Computed values

r2SCAN meta-GGA predicts that ZrMoSi [P-62m] has a density of 7.085 g/cm³, a mean distance to the nearest neighbour of 2.640 Å, a lattice constant a of 7.057 Å, a lattice constant c of 3.509 Å and a mean distance from the Mo site to its 12 nearest neighbours of 2.897 Å.
DFT-LDA gives GaZn [P4/mmm] a density of 7.145 g/cm³, a mean distance to the nearest neighbour of 2.522 Å, a lattice constant a of 3.528 Å, a lattice constant c of 2.522 Å and a mean distance from the Ga site to its 14 nearest neighbours of 2.966 Å.
DFT (PBEsol) gives NbRu2Co3 [P3m1] a density of 10.40 g/cm³, a mean distance to the nearest neighbour of 2.499 Å, a lattice constant a of 2.650 Å, a lattice constant c of 12.40 Å and a mean distance from the Nb site to its 12 nearest neighbours of 2.701 Å.
Experiment gives unstrained SrO (rock-salt, Fm-3m) a density of 5.1 g/cm³. DFT (PBEsol) predicts that B1 SrO (+2% uniaxial strain parallel to [001]) has a density of 5.026 g/cm³, a mean distance to the nearest neighbour of 2.557 Å, a shortest distance from O to its first shell of neighbours of 2.557 Å, a longest distance from O to its first shell of neighbours of 2.618 Å and a mean transverse strain of -0.392 %.
DFT (PBEsol) gives MgHgZnTe3 [Cm] a density of 5.852 g/cm³, a mean distance to the nearest neighbour of 2.711 Å, a lattice constant a of 15.48 Å, a lattice constant b of 8.937 Å, a lattice constant c of 11.05 Å and a β of the conventional cell of 90.09 °.
DFT (PBE) predicts that RbNaGeAs2 [Ima2] has a density of 3.325 g/cm³, a mean distance to the nearest neighbour of 2.782 Å, a lattice constant a of 6.633 Å, a lattice constant b of 6.637 Å, a lattice constant c of 15.02 Å and a mean distance from the Rb site to its 8 nearest neighbours of 3.641 Å.
r2SCAN meta-GGA gives Zr3Ge3Si6N16 [P1] a density of 4.235 g/cm³, a mean distance to the nearest neighbour of 1.770 Å, a lattice constant a of 6.072 Å, a lattice constant b of 8.068 Å, a lattice constant c of 8.140 Å and a mean distance from the Zr site to its 4 nearest neighbours of 2.046 Å.
Experimentally, AlTaO4 (alumotantite, Pbcn) at ambient pressure has a density of 7.47 g/cm³. DFT (PBEsol) gives AlTaO4 [Cmc2_1] (under an applied pressure of 5 GPa) a density of 6.566 g/cm³, a mean distance to the nearest neighbour of 1.831 Å and a mean distance from the Al site to its 7 nearest neighbours of 2.191 Å.
DFT (PBE) predicts that Tl2AgTiF6 [Fm-3m] (+1.5% (001) biaxial strain) has a density of 5.963 g/cm³, a mean distance to the nearest neighbour of 2.242 Å, a shortest distance from F to its first shell of neighbours of 1.913 Å, a longest distance from F to its first shell of neighbours of 1.916 Å and a strain normal to the (001) plane of -1.277 %.
DFT (PBE) predicts that CdZn5S5Te [P3m1] has a density of 4.483 g/cm³, a mean distance to the nearest neighbour of 2.408 Å, a lattice constant a of 3.959 Å, a lattice constant c of 19.85 Å and a mean distance from the Cd site to its 4 nearest neighbours of 2.695 Å.
As measured, AlCu (body-centered orthorhombic) has a density of 5.13 g/cm³. DFT (PBE) predicts that AlCu [R-3m] has a density of 5.416 g/cm³, a mean distance to the nearest neighbour of 2.616 Å, a lattice constant a of 2.788 Å, a lattice constant c of 12.37 Å and a mean distance from the Al site to its 12 nearest neighbours of 2.702 Å.
DFT (PBEsol) gives SnAsO3 [Fm-3m] a density of 6.585 g/cm³, a mean distance to the nearest neighbour of 2.073 Å, a lattice constant a of 7.870 Å and a mean distance from the Sn site to its 12 nearest neighbours of 2.784 Å.